r2SCAN+SOC gives the (100) surface of SrMgTiPt2 (I-4m2) (6.4 Å film) (remark: doubtful: it includes the strain energy of another functional's geometry) a γ_surf of 1.24 J m-2. DFT-r2SCAN gives the (112̄0) surface of YZnAsO (R3̄m, No. 166) (7.8 Å film) a γ_surf of 0.88 J m-2. DFT (LDA) predicts that the (112̄0) surface of Li₂S (lithium sulfide) (P6₃/mmc, No. 194) (7.8 Å film) (remark: doubtful: it includes the strain energy of another functional's geometry) has a γ_surf of 0.55 J m-2. r2SCAN+rVV10+SOC gives the (112̄0) surface of BaCaS₂ (P6₃/mmc, No. 194) (6.2 Å film) a γ_surf of 0.87 J m-2. DFT-PBEsol gives the (001) surface of Ag₄Cu (C2/c, No. 15) (4.6 Å film) a γ_surf of 1.05 J m-2. DFT-PBEsol gives the (010) surface of Cd2ZnWO6 (P21/c) (5.5 Å film) a γ_surf of 0.67 J m-2. N12 gives the (110) surface of Ti₃CN₂ (Cmcm, No. 63) (8.0 Å film) (remark: doubtful: it includes the strain energy of another functional's geometry) a γ_surf of 2.12 J m-2. DFT-PBEsol predicts that the (110) surface of Mg₄Y₅Zn (P4/mmm, No. 123) (10.3 Å film) has a γ_surf of 1.07 J m-2. DFT-PBEsol gives the (100) surface of Ti2NbC (C2/m) (9.9 Å film) a γ_surf of 2.35 J m-2. r2SCAN+SOC gives the (100) surface of SrMgPt₂Zn (I4̄m2, No. 119) (8.3 Å film) (remark: doubtful: it includes the strain energy of another functional's geometry) a γ_surf of 1.11 J m-2. DFT-PBEsol gives the (100) surface of SrRuP (P4/nmm, No. 129) (8.0 Å film) a γ_surf of 1.27 J m-2. DFT-r2SCAN gives the (101̄0) surface of La₃Au₂Ag₃ (P6̄2m, No. 189) (12.9 Å film) a γ_surf of 1.13 J m-2. r2SCAN+D3(BJ)-ATM predicts that the (10-10) surface of HfAuAl (P-62m) (17.5 Å film) has a γ_surf of 2.28 J m-2. rev-vdW-DF2 gives the (010) surface of ZrPd₂Si₂ (Cmc2₁, No. 36) (22.4 Å film) (remark: doubtful: it includes the strain energy of another functional's geometry) a γ_surf of 2.09 J m-2. WC gives the (010) surface of MgTiAu₄ (Cmmm, No. 65) (4.3 Å film) (remark: doubtful: it includes the strain energy of another functional's geometry) a γ_surf of 1.81 J m-2. DFT-r2SCAN predicts that the (11-20) surface of Co3Zn (P-6m2) (3.8 Å film) has a γ_surf of 2.11 J m-2. DFT-r2SCAN predicts that the (010) surface of CsK₂Br₃ (Immm, No. 71) (6.9 Å film) has a γ_surf of 0.10 J m-2. DFT-HSE06 gives the (010) surface of Pt5Al (Cmmm) (11.7 Å film) (remark: doubtful: it includes the strain energy of another functional's geometry) a γ_surf of 1.82 J m-2. PET-OMat-S (machine-learned potential) gives the (110) surface of Ta₅Ru (P4/mmm, No. 123) (11.3 Å film) a γ_surf of 2.38 J m-2. vdW-DF2 gives the (100) surface of orthorhombic silver indium sulfide (10.5 Å film) (remark: doubtful: it includes the strain energy of another functional's geometry) a γ_surf of 0.44 J m-2. DFT-HSE06 predicts that the (110) surface of Y₂CuGa (Fm3̄m, No. 225) (4.9 Å film) (remark: doubtful: it includes the strain energy of another functional's geometry) has a γ_surf of 1.18 J m-2. DFT-HSE06 gives the (001) surface of Rh₈Co (I4/mmm, No. 139) (5.6 Å film) (remark: not the ground state; doubtful: it includes the strain energy of another functional's geometry) a γ_surf of 2.36 J m-2. r2SCAN+D3(BJ) gives the (001) surface of Ca2PN3 (Cmce) (5.6 Å film) a γ_surf of 1.53 J m-2. DFT-HSE06 predicts that the (112̄0) surface of In₄P₃As (P3m1, No. 156) (4.2 Å film) has a γ_surf of 0.47 J m-2. HISS gives the (101) surface of Ti4CoGe3 (I4/mcm) (4.4 Å film) (remark: doubtful: it includes the strain energy of another functional's geometry) a γ_surf of 1.84 J m-2. DFT-HSE06 predicts that the (100) surface of CaScSe₂ (P4/nmm, No. 129) (7.9 Å film) (remark: doubtful: it includes the strain energy of another functional's geometry) has a γ_surf of 0.78 J m-2. DFT-r2SCAN gives the (112̄0) surface of Cd₃HgS₂Se₂ (R3m, No. 160) (10.5 Å film) a γ_surf of 0.35 J m-2. DFT-HSE06 gives the (010) surface of WSb2S (C2/m) (6.4 Å film) (remark: doubtful: it includes the strain energy of another functional's geometry) a γ_surf of 0.92 J m-2. DFT (LDA) gives the (110) surface of NiSn₆Bi (C2/m, No. 12) (17.1 Å film) (remark: doubtful: it includes the strain energy of another functional's geometry) a γ_surf of 0.64 J m-2. DFT (LDA) predicts that the (112̄0) surface of Np₂NSb (R3̄m, No. 166) (10.0 Å film) (remark: doubtful: it includes the strain energy of another functional's geometry) has a γ_surf of 1.42 J m-2. r2SCAN+D3(BJ)-ATM predicts that the (100) surface of Ti₂Pd₂Ag (P4/mbm, No. 127) (3.7 Å film) has a γ_surf of 1.93 J m-2. DFT-HSE06 gives the (112̄0) surface of ScIn₂N₃ (P3m1, No. 156) (5.2 Å film) a γ_surf of 1.57 J m-2.